Simulation summary

According to DFT (r2SCAN), ZnSnWO₆ (space group P3̄1c, trigonal) has an electron DOS mass mde of 2.3 m_e, a Nc at 300 K of 9e+19 cm⁻³, a spacing of the two lowest CBs of 0.30 eV, a hole effective mass mh* of 3.0 m_e, a density of states effective mass of holes of 12 m_e and an effective DOS Nv (T = 300 K) of 1.1e+21 cm⁻³. At the r2SCAN+rVV10 level, C16H13ClN2O3 (space group Cc) shows an electron DOS mass mde of 3.1 m_e, a Nc at 300 K of 1.4e+20 cm⁻³, a spacing of the two lowest CBs of 0.00 eV, a hole effective mass mh* of 8.0 m_e, a density of states effective mass of holes of 11 m_e and an effective DOS Nv (T = 300 K) of 9.1e+20 cm⁻³. At the DFT (r2SCAN) level, Lu(CO₃)(OH) (space group P2₁2₁2₁, orthorhombic) shows an electron DOS mass mde of 7.5 m_e, a Nc at 300 K of 5.2e+20 cm⁻³, a spacing of the two lowest CBs of 0.00 eV, a hole effective mass mh* of 4.1 m_e, a density of states effective mass of holes of 8.4 m_e and an effective DOS Nv (T = 300 K) of 6.1e+20 cm⁻³. According to r2SCAN+rVV10, Ca4SbNSe (space group Cmcm) has an electron DOS mass mde of 0.43 m_e, a Nc at 300 K of 7e+18 cm⁻³, a spacing of the two lowest CBs of 0.65 eV, a hole effective mass mh* of 0.44 m_e, a density of states effective mass of holes of 0.48 m_e and an effective DOS Nv (T = 300 K) of 8.2e+18 cm⁻³. At the r2SCAN+U level, Co₂Ti₃P₆TeO₂₄ (space group R3, rhombohedral) shows an electron DOS mass mde of 12 m_e, a Nc at 300 K of 1.1e+21 cm⁻³, a gap to the next-higher conduction band in the same spin channel of 0.19 eV, an absolute energy difference between the majority- and minority-spin conduction band edges of 0.18 eV, a density of states effective mass of holes of 18 m_e and an effective DOS Nv (T = 300 K) of 1.9e+21 cm⁻³. According to DFT (r2SCAN), CaBi₂SnO₆ (space group R3, rhombohedral) has an electron DOS mass mde of 2.2 m_e, a Nc at 300 K of 8.1e+19 cm⁻³, a spacing of the two lowest CBs of 0.72 eV, a hole effective mass mh* of 11 m_e, a density of states effective mass of holes of 18 m_e and an effective DOS Nv (T = 300 K) of 1.9e+21 cm⁻³. At the r2SCAN+rVV10 level, GdHBrCl (space group P6̄m2, hexagonal) shows an electron DOS mass mde of 18 m_e, a Nc at 300 K of 2e+21 cm⁻³, a gap to the next-higher conduction band in the same spin channel of 0.00 eV, a hole effective mass mh* of 3.0 m_e, a density of states effective mass of holes of 5.1 m_e and an effective DOS Nv (T = 300 K) of 2.9e+20 cm⁻³. At the DFT (r2SCAN) level, aluminum phosphite (space group P6₃/m, hexagonal) shows an electron DOS mass mde of 2.3 m_e, a Nc at 300 K of 8.6e+19 cm⁻³, a spacing of the two lowest CBs of 0.00 eV, a hole effective mass mh* of 8.2 m_e, a density of states effective mass of holes of 13 m_e and an effective DOS Nv (T = 300 K) of 1.1e+21 cm⁻³.